Computed values

According to BEEF-vdW, PtAg (space group Pm-3m, cubic) has a mean atomic volume of 17.2 A^3/atom.